Task: estimate the DFT-r2SCAN result for Ag2CdGeS4 in I-42m.
Answer: phonon free energy Fph(50 K) 32 meV atom⁻¹, phonon free energy Fph(100 K) 26 meV atom⁻¹, phonon free energy Fph(200 K) 3 meV atom⁻¹, phonon free energy Fph(298 K) -31 meV atom⁻¹, phonon free energy Fph(600 K) -176 meV atom⁻¹ and phonon free energy Fph(1000 K) -427 meV atom⁻¹

Task: estimate the r²SCAN+U result for CaMn2O4 in Pbcm.
Answer: closest Mn–O contact distance 1.90 angstrom and closest Ca–O contact distance 2.28 angstrom

Task: estimate the DFT-r2SCAN result for MgGa2SiAs4 in I-42m.
Answer: Frohlich coupling strength for holes 0.196, hole polaron binding energy 7.1 meV and average ħω_LO 36 meV

Task: estimate the DFT-r2SCAN result for Pu2Pd2In in P4/mbm.
Answer: rms thermal displacement of Pu atoms parallel to c at 298 K 0.089 angstrom, Pu RMS displacement ⊥ c at 298 K 0.098 angstrom, rms thermal displacement of Pd atoms parallel to c at 298 K 0.110 angstrom, Pd RMS displacement ⊥ c at 298 K 0.106 angstrom, rms thermal displacement of In atoms parallel to c at 298 K 0.125 angstrom and In RMS displacement ⊥ c at 298 K 0.096 angstrom